DFT results

Within r2SCAN, ScCoAl (No. 38) (remark: the magnetic order is undecided) is found to have a largest atomic moment of 1.70 μB, a magnetisation of 0.25 T, a size of the spin polarisation at Fermi level of 8 % and a lead of parallel spins over the best other order of -0.5 meV per magnetic atom. Cr7(PO4)6 (P-1) was studied in HSE06, where its largest atomic moment equals 3.15 μB, its magnetisation equals 0.00 T and its lead of parallel spins over the best other order equals -16 meV per magnetic atom. Fe2Ge3 (No. 167) was studied in r2SCAN, where its largest atomic moment equals 1.85 μB, its magnetisation equals 0.00 T, its size of the spin polarisation at Fermi level equals 0.00 % and its lead of parallel spins over the best other order equals -92 meV per magnetic atom. Within r2SCAN+rVV10, Tl2Cr3Te6 (No. 12) (remark: the magnetic order is undecided) is found to have a largest atomic moment of 3.13 μB, a magnetisation of 0.30 T, a size of the spin polarisation at Fermi level of 12 % and a lead of parallel spins over the best other order of -1 meV per magnetic atom. Mn2V3O8 (No. 12) was studied in r2SCAN+U+rVV10, where its largest atomic moment equals 4.13 μB, its magnetisation equals 0.00 T and its lead of parallel spins over the best other order equals -4 meV per magnetic atom. Within r2SCAN, La2Co2O3S2 (No. 139) is found to have a largest atomic moment of 2.38 μB, a magnetisation of 0.00 T and a lead of parallel spins over the best other order of -76 meV per magnetic atom. Mn2Sn3O8 (P63mc) was studied in r2SCAN, where its largest atomic moment equals 4.15 μB, its magnetisation equals 0.00 T and its lead of parallel spins over the best other order equals -17 meV per magnetic atom. Within r2SCAN, Zr3Al2N (P4132) (remark: the magnetic order is undecided) is found to have a largest atomic moment of 0.07 μB, a magnetisation of 0.06 T and a size of the spin polarisation at Fermi level of 30 %. MnTl3 (No. 136) was studied in r2SCAN, where its largest atomic moment equals 4.05 μB, its magnetisation equals 0.00 T, its size of the spin polarisation at Fermi level equals 0.00 % and its lead of parallel spins over the best other order equals -74.6 meV per magnetic atom. YTaGe (No. 129) was studied in r2SCAN, where its largest atomic moment equals 0.22 μB, its magnetisation equals 0.12 T, its size of the spin polarisation at Fermi level equals 31 % and its lead of parallel spins over the best other order equals 10 meV per magnetic atom. NbV2O6 (No. 1) was studied in r2SCAN+U, where its largest atomic moment equals 1.45 μB, its magnetisation equals 0.00 T and its lead of parallel spins over the best other order equals -4 meV per magnetic atom. V2MnSi6 (No. 21) was studied in r2SCAN (remark: the magnetic order is undecided), where its largest atomic moment equals 1.19 μB, its magnetisation equals 0.10 T, its size of the spin polarisation at Fermi level equals 83 % and its lead of parallel spins over the best other order equals 20.6 meV per magnetic atom.